Calculated properties

YScTeSe (R3m) by r2SCAN → closest Sc–Se contact distance 2.75 Å, closest Y–Se contact distance 2.82 Å, closest Sc–Te contact distance 3.03 Å
ScZr₄Ru (C2/m) by r2SCAN → average volume of scandium atoms by Bader partitioning 12.7 Å³, average volume of zirconium atoms by Bader partitioning 21.1 Å³, average volume of ruthenium atoms by Bader partitioning 29.8 Å³
MgZr₃As₄ (Cmmm) by r2SCAN → imaginary part of the dielectric constant due to interband transitions at 3 eV 9.5, imaginary part of the dielectric constant due to interband transitions at 5 eV 11
Rh2ZnGe (Fm-3m) by r2SCAN → density of states at the Fermi energy 0.35 per eV per atom
zircon-type tantalum orthoborate by r2SCAN → calculated band gap 4.04 eV
CrCo₂Os (Cmcm) by r2SCAN → N(E_F) including spin-orbit coupling 0.57 per eV per atom, E_coh (SOC) 5.02 eV atom⁻¹
Bi2HfF11 (Ibam) by HSE06 → calculated E_gap with SO coupling 0.00 eV
CdFe2I8 (C2/m) by r²SCAN+U+rVV10 → mean combined spin moment of each Fe atom and the polarization it induces 5 μ_B
RbLiTb₂S₄ (Cmcm) by r2SCAN (remark: 4f levels left out) → E above hull 2 meV atom⁻¹, density 4.63 g/cm3
RbLuMgS₃ (Cmcm) by r²SCAN+rVV10 shifted to the HSE06 gap → photon energy at which the direct absorption coefficient reaches 1 μm⁻¹ 4.07 eV, calculated absorption threshold measured from the band-gap energy 0.11 eV, photon energy at which the direct absorption coefficient reaches 10 μm⁻¹ 4.55 eV, absorption coefficient at 589 nm from direct transitions 0.00 per μm, ideal solar cell efficiency η (thickness L = 0.5 μm, direct absorption) 0.0 %
MgCrSi₄O₁₀ (P4/ncc) by r²SCAN+U → largest magnetic moment from the spin density integrated over an atomic sphere 3.08 μ_B, relative energy of the lowest-lying non-altermagnetic spin structure (lowest altermagnet taken as zero) -0.3 meV per magnetic atom
V₂InC (R3̄m) by r2SCAN → density of states at the Fermi energy 0.55 per eV per atom
strontium magnesium tungstate (P2₁/c) by r2SCAN → calculated band gap 3.47 eV [measured: Sr2MgWO6 (I4/m): optical gap 3.6 eV (onset of absorption, approximate)]
Na₃CoMn₃S₈ (R3̄m) by r2SCAN → average volume of sodium atoms by Bader partitioning 9.3 Å³, average volume of cobalt atoms by Bader partitioning 9.3 Å³, average volume of manganese atoms by Bader partitioning 9.7 Å³, average volume of sulfur atoms by Bader partitioning 26.5 Å³
Cs₃Bi₂ScS₆ (C2/m) by r²SCAN+rVV10 → enthalpy of formation -1.29 eV atom⁻¹
Pt₂Bi (C2/m) by r2SCAN → calculated band gap 0.00 eV